Computed values

- anatase titania, Al_Ti-F_O complex, charge +1, spin 1/2, about C1 symmetry, nucleus: Ti with 6 O at 1.84 to 2.07 Å, 2.07 Å from the atom with the most spin: r²SCAN on HSE06 geometries (remark: a lower, rearranged state exists) quadrupole coupling eQVzz/h of ⁴⁷Ti 17.9 MHz, net spin on the atom (in its Voronoi cell) -0.025 electrons